With r2SCAN+rVV10, we obtain for InIr2Te3 in P-3m1 a mean Bader atomic volume of indium of 20.9 Å3, a mean Bader atomic volume of iridium of 21.2 Å3 and a mean Bader atomic volume of tellurium of 26.5 Å3.
Calculations on SmAgAs<sub>2</sub> in P4/nmm with r2SCAN meta-GGA yield a mean Bader atomic volume of samarium of 18.2 Å3, a mean Bader atomic volume of silver of 17.9 Å3 and a mean Bader atomic volume of arsenic of 24.3 Å3.
With r2SCAN meta-GGA, we obtain for Sc<sub>6</sub>PdAs<sub>2</sub>S<sub>3</sub> in C2/m a mean Bader atomic volume of scandium of 10.9 Å3, a mean Bader atomic volume of palladium of 28.5 Å3, a mean Bader atomic volume of arsenic of 28.8 Å3 and a mean Bader atomic volume of sulfur of 25.5 Å3.
With r2SCAN meta-GGA, we obtain for TiTa<sub>3</sub>Ir<sub>4</sub> in P4/mmm a mean Bader atomic volume of titanium of 8.5 Å3, a mean Bader atomic volume of tantalum of 13.0 Å3 and a mean Bader atomic volume of iridium of 19.3 Å3.
With r2SCAN meta-GGA, we obtain for YSc4 in I4/mmm a mean Bader atomic volume of yttrium of 26.6 Å3 and a mean Bader atomic volume of scandium of 25.2 Å3.
With r2SCAN meta-GGA, we obtain for Cs<sub>3</sub>Cr<sub>2</sub>O<sub>8</sub>H in C2/c a mean Bader atomic volume of cesium of 34.8 Å3, a mean Bader atomic volume of chromium of 7.3 Å3, a mean Bader atomic volume of oxygen of 18.2 Å3 and a mean Bader atomic volume of hydrogen of 1.2 Å3.
With r2SCAN meta-GGA, we obtain for AgV3O8 in P-3m1 a mean Bader atomic volume of silver of 18.0 Å3, a mean Bader atomic volume of vanadium of 7.1 Å3 and a mean Bader atomic volume of oxygen of 15.2 Å3.
Calculations on Er<sub>4</sub>PdGa<sub>12</sub> in Im-3m with r2SCAN meta-GGA yield a mean Bader atomic volume of erbium of 16.0 Å3, a mean Bader atomic volume of palladium of 20.4 Å3 and a mean Bader atomic volume of gallium of 18.7 Å3.
Calculations on Zr<sub>2</sub>Cu<sub>2</sub>In in P4/mbm with r2SCAN meta-GGA yield a mean Bader atomic volume of zirconium of 15.3 Å3, a mean Bader atomic volume of copper of 17.9 Å3 and a mean Bader atomic volume of indium of 23.3 Å3.
With r2SCAN+rVV10, we obtain for rock-salt strontium monoselenide in Fm-3m a mean Bader atomic volume of strontium of 19.5 Å3 and a mean Bader atomic volume of selenium of 41.3 Å3.
Calculations on Pb<sub>2</sub>VO(SeO<sub>3</sub>)<sub>3</sub> in P2<sub>1</sub>/c with r2SCAN+U yield a mean Bader atomic volume of lead of 22.0 Å3, a mean Bader atomic volume of vanadium of 7.3 Å3, a mean Bader atomic volume of selenium of 14.5 Å3 and a mean Bader atomic volume of oxygen of 14.3 Å3.
With r2SCAN+rVV10, we obtain for SnBr2 in P63/m a mean Bader atomic volume of tin of 24.3 Å3 and a mean Bader atomic volume of bromine of 34.3 Å3.
Calculations on Pd<sub>4</sub>Pt<sub>5</sub>Ga<sub>4</sub> in I4/m with r2SCAN meta-GGA yield a mean Bader atomic volume of palladium of 15.8 Å3, a mean Bader atomic volume of platinum of 17.6 Å3 and a mean Bader atomic volume of gallium of 10.4 Å3.
Calculations on Sc<sub>2</sub>MgNb in P4/mmm with r2SCAN meta-GGA yield a mean Bader atomic volume of scandium of 15.1 Å3, a mean Bader atomic volume of magnesium of 26.6 Å3 and a mean Bader atomic volume of niobium of 31.2 Å3.
Calculations on MgPtSn<sub>2</sub> in Cmcm with r2SCAN meta-GGA yield a mean Bader atomic volume of magnesium of 7.6 Å3, a mean Bader atomic volume of platinum of 29.3 Å3 and a mean Bader atomic volume of tin of 24.4 Å3.
With r2SCAN meta-GGA, we obtain for BaSrZn2 in P4/mmm a mean Bader atomic volume of barium of 31.0 Å3, a mean Bader atomic volume of strontium of 22.3 Å3 and a mean Bader atomic volume of zinc of 36.4 Å3.